{"formula": "single gas-phase pair of neutral H and Ir atoms", "case": "lowest electronic state found, relative to the separate atoms", "xc": "scalar-relativistic Hartree-Fock", "remark": "not checked against measurements; lacks spin-orbit coupling, which matters here", "interaction energy (0.45 Å apart) [eV]": 181.7, "interaction energy (0.5 Å apart) [eV]": 132.9, "interaction energy (0.6 Å apart) [eV]": 73.09, "interaction energy (0.7 Å apart) [eV]": 41.23, "interaction energy (0.8 Å apart) [eV]": 23.41, "interaction energy (0.9 Å apart) [eV]": 13.04}
{"formula": "Pt", "sg": "Fm-3m", "case": "adsorbed atomic S on the (111) surface, unreconstructed, with the B step (close-packed, with a triangular microfacet), on the vicinal (332) surface with terraces 12.8 Å wide, one S per 8.3 Å of step", "xc": "PBEsol", "remark": "not checked against measurements", "binding energy to the step (from its best terrace site to its best step site, positive if it gathers at steps) [eV]": 0.18, "change in the step energy per length (on moving the S from the terrace to the step) [meV/Å]": -22, "log10 of the ratio of its best step site's occupancy to its best terrace site's (dilute Boltzmann estimate at 25 °C)": 3.0, "log10 of the ratio of its best step site's occupancy to its best terrace site's (dilute Boltzmann estimate at 200 °C)": 1.9, "log10 of the ratio of its best step site's occupancy to its best terrace site's (dilute Boltzmann estimate at 400 °C)": 1.3}
{"formula": "the reaction RhCl(PF3)* → RhCl* + PF3* on Rh(111)", "xc": "RPBE//rev-vdW-DF2", "activation barrier from the adsorbed reactant [eV]": 0.53}
{"formula": "In-Ga-Zn oxide (amorphous, 1:1:4 metal atomic ratio)", "case": "O atom (bonded to 2 Ga and 1 Zn; 2.77 Å from the defect) at an O vacancy holding two H (charge +2; as one H on metal and a hydroxyl; the missing O was bonded to 1 Ga and 2 Zn; nearest metals Ga at 1.8 Å, Zn at 1.9 Å, Zn at 2.9 Å, Ga at 3.3 Å and Zn at 3.4 Å)", "xc": "r²SCAN", "remark": "not checked against measurements; a learned potential made the glass; without the cell's charged background, about 0.2 eV higher per unit of positive charge; with the core hole its sign may differ", "initial-state O 1s binding-energy shift (relative to its element's mean in the defect-free film) [eV]": 0.21, "initial-state O 1s binding-energy shift (relative to the same atom without the defect) [eV]": 0.07}
{"formula": "wurtzite-phase AlN(0001) layer between two tungsten (110) contacts held at the same potential", "case": "12 cation planes thick, bcc W strained to fit the film, abrupt single-domain model", "xc": "LDA on r2SCAN+rVV10 geometries", "remark": "the same calculation in HSE06 missed its lab check", "electron barrier (interface that the polarization points away from) [eV]": 1.76, "electron barrier (interface that the polarization points toward) [eV]": 2.57, "hole barrier (interface that the polarization points away from) [eV]": 2.57, "hole barrier (interface that the polarization points toward) [eV]": 1.77}
{"formula": "ZrTi₂H₄", "sg": "Fd3̄m, no. 227", "case": "r2SCAN structure", "xc": "HSE06", "remark": "its Fermi surface is small, so slight doping could change this greatly; this method found a gap on its coarse mesh, which may be false", "ballistic conductance per area (across the (001) plane) [×10¹⁵ S/m²]": 0.0112, "ballistic conductance per area (across the (110) plane) [×10¹⁵ S/m²]": 0.0117, "ballistic conductance per area (across the (111) plane) [×10¹⁵ S/m²]": 0.0116}
{"formula": "zincblende GeSi", "sg": "F4̄3m, no. 216", "case": "manganese substituting for silicon, ordered model, neutral, 3 unpaired electrons, 1e20 defects/cm³", "xc": "PBEsol (partly with r2SCAN force constants) + T-matrix and Boltzmann transport", "remark": "the same calculation in r2SCAN missed its lab check; leaves out scattering by the defect's spin or reorientation; rough, as its electronic state depends on the k-points; the real, disordered material conducts heat much less well", "mean phonon-defect scattering rate from the mass change alone (0.5 THz) [ns⁻¹]": 0.0017, "mean phonon-defect scattering rate from the mass change alone (1 THz) [ns⁻¹]": 0.030, "mean phonon-defect scattering rate from the mass change alone (1.5 THz) [ns⁻¹]": 0.20, "mean phonon-defect scattering rate from the mass change alone (2 THz) [ns⁻¹]": 1.4, "mean phonon-defect scattering rate from the mass change alone (3 THz) [ns⁻¹]": 8.2, "mean phonon-defect scattering rate from the mass change alone (4 THz) [ns⁻¹]": 4.9}
{"formula": "clean GaAs(001)-β2(2×4)", "case": "neutral Be atom on Ga's site, 2.55 nm² cell", "xc": "rev-vdW-DF2//r2SCAN+rVV10", "remark": "r2SCAN+rVV10 missed its lab check; a carrier lies partly on the slab's underside; may include the trapping of the dopant's carrier", "segregation energy from the sixth atomic layer to the second atomic layer (a fourfold site) (negative if favourable) [eV]": 0.57, "segregation energy from the sixth atomic layer to the second atomic layer (a threefold site) (negative if favourable) [eV]": 0.27, "segregation energy from the sixth atomic layer to the fourth atomic layer (negative if favourable) [eV]": 0.17}